| crystal | case | method | remark | longest O-O bond length within the adsorbate [Å] |
|---|---|---|---|---|
| O3 adsorbed on Rh(211) precovered with 1.7 acac per nm² | 1.78 nm² cell, acac: acetylacetonate | rev-vdW-DF2 | an adsorbed state may be short-lived; only a state on top of the layer, and a chemisorbed one may have been missed; it may split as it lands | 1.31 |